Calculated properties

C15 NbCr2(111) surface, terminated by half a layer of Cr, with Nb beneath; r²SCAN; surface energy per unit area 3.40 J/m²
orthorhombic Mg6GaGe2(001) surface in Immm, Mg2Ge-terminated, with Mg2Ga beneath; r²SCAN; surface energy per unit area 0.81 J/m²
tetragonal Pu(IO3)4(110) surface in P42/n, O-terminated, with I2O2 beneath; r2SCAN+rVV10; surface energy per unit area 0.43 J/m²
monoclinic Ba3Se4I2(110) surface in C2/c, I-terminated, with Se beneath; r2SCAN+rVV10; surface energy per unit area 0.61 J/m²
tetragonal Ba3Sc2O5S(113) surface in P4/mmm, terminated by half a layer of Sc2S, with 2 O beneath; r²SCAN; surface energy per unit area 1.10 J/m²
AgVOF4 in P21/c, (100) surface, ending in F over AgO; r²SCAN; surface energy per unit area 0.25 J/m²
monoclinic BaNi(SO4)2(110) surface in C2/m, O-terminated, with S, O and 2 O beneath; r2SCAN+U; surface energy per unit area 0.68 J/m²
cubic ZrAuIn(100) surface in F-43m, terminated by half a layer of Au, with ZrIn beneath; r²SCAN; surface energy per unit area 1.74 J/m²
Y3AlC in Pm-3m, (110) surface, ending in half a plane of Y over YAlC; r²SCAN; surface energy per unit area 1.38 J/m²
rhombohedral Ba2La2NiTe2O12(10-17) surface in R-3, O-terminated, with O, half a layer of Ni, BaLa, TeO, O and O beneath; r2SCAN+U; surface energy per unit area 0.92 J/m²
orthorhombic LaSb2(110) surface in Cmce, terminated by LaSb (out of LaSb2), with Sb (out of LaSb2) and LaSb2 beneath; r2SCAN+rVV10; surface energy per unit area 0.92 J/m²
Mn5Si3-type Nb5Si3(10-10) surface, Si-terminated, with Nb beneath; r²SCAN; surface energy per unit area 2.31 J/m²
La3TiBi5 in P63/mcm, (10-11) surface, ending in half a plane of LaBi over Bi; r2SCAN+rVV10; surface energy per unit area 0.93 J/m²
Tb3Cu3Sb4 in I-43d, (110) surface, ending in half a plane of TbCu over Sb; r²SCAN; surface energy per unit area 1.10 J/m²
tetragonal Ca5Pt3(110) surface in I4/mcm, terminated by half a layer of Ca2Pt2, with 2 Ca beneath; r²SCAN; surface energy per unit area 0.87 J/m²
monoclinic RbV3O8(011) surface in P21/m, O-terminated, with O and O beneath; r²SCAN; surface energy per unit area 0.32 J/m²
trigonal Zr2TiC3(10-10) surface in P-3m1, terminated by C (out of ZrC), with Zr (out of ZrC) and TiC beneath; r²SCAN; surface energy per unit area 3.27 J/m²
SrRuO4 in I41/a, (101) surface, ending in Sr over O; r²SCAN; surface energy per unit area 0.63 J/m²
orthorhombic TaRhGe(210) surface in Pnma, Ge-terminated, with Ta beneath; r²SCAN; surface energy per unit area 1.99 J/m²
SrCa(O2)2 in C2, (10-1) surface, ending in 2 O over SrCa; r²SCAN; surface energy per unit area 0.51 J/m²
cubic SrCa3F8(111) surface in Pm-3m, terminated by 4 F, with SrCa3 beneath; r²SCAN; surface energy per unit area 0.46 J/m²
TiO2-II in Pbcn, (110) surface, ending in O over Ti; r²SCAN; surface energy per unit area 1.17 J/m² [experimental value: TiO2 (rutile, P42/mnm): mean surface energy = 2.2 J/m² (anhydrous surface)]
orthorhombic ZnAlON(010) surface in Pmc21, O-terminated, with Al beneath; r²SCAN; surface energy per unit area 1.85 J/m²
orthorhombic Ba2TiS4(010) surface in Pnma, S-terminated, with Ba2TiS2 beneath; r2SCAN+rVV10; surface energy per unit area 0.50 J/m²
rhombohedral Sr7Zr(BO3)6(11-20) surface in R-3, O-terminated, with half a layer of Sr and Sr beneath; r²SCAN; surface energy per unit area 0.88 J/m²
Nb9WO25 in C2, (100) surface, ending in half a plane of O over NbO; r2SCAN+U; surface energy per unit area 0.98 J/m²
cubic AgTe3(100) surface in Im-3m, AgTe3-terminated, with AgTe3 beneath; r2SCAN+rVV10; surface energy per unit area 0.37 J/m²
tetragonal LaGa2Al2(001) surface in I4/mmm, terminated by half a layer of La, with Ga beneath; r²SCAN; surface energy per unit area 1.04 J/m²
cubic PrTi2Al20(110) surface in Fd-3m, terminated by half a layer of TiAl, with 2 Al beneath; r²SCAN; surface energy per unit area 1.39 J/m²
orthorhombic InMoO4(010) surface in Cmmm, O-terminated, with InMoO2 beneath; r2SCAN+U; surface energy per unit area 0.70 J/m²
Sc2Se3 in C2/c, (10-1) surface, ending in Sc2Se3 over Sc2Se3; r²SCAN; surface energy per unit area 0.48 J/m²
β-ReCl4(011) surface, Cl-terminated, with Cl, Cl and Cl beneath; r2SCAN+rVV10; surface energy per unit area 0.13 J/m²